First-principles data

Co4MoTa [F-43m, no. 216]; DFT (PBE); density: 11.51 g cm⁻³; mean nearest-neighbor separation: 2.488 angstrom; cell length a: 6.664 angstrom; mean bond length between the Mo site and its 16 nearest neighbours: 2.793 angstrom
AlMo4Se8 [F-43m, no. 216]; DFT (PBE); density: 6.376 g cm⁻³; mean nearest-neighbor separation: 2.455 angstrom; cell length a: 10.28 angstrom; mean bond length between the Al site and its 4 nearest neighbours: 2.424 angstrom
γ-Nb4N3 [I4/mmm]; DFT (PBEsol); density: 8.429 g cm⁻³; mean nearest-neighbor separation: 2.155 angstrom; cell length a: 4.359 angstrom; c-axis length: 8.576 angstrom; average distance from the Nb site to the atoms in its nearest-neighbour shell: 2.171 angstrom [experimental value: a = 4.382, c = 8.632 Å (tetragonal ordered); NbN0.75 (alloy, tetragonal, I4/mmm): density 8.32 g/cm³ (300 K, 42.9 at.% N)]
GeO4Zr [I-4m2, no. 119]; DFT (PBEsol); density: 5.068 g cm⁻³; mean nearest-neighbor separation: 1.931 angstrom; cell length a: 3.819 angstrom; c-axis length: 10.24 angstrom; mean bond length between the Ge site and its 6 nearest neighbours: 1.928 angstrom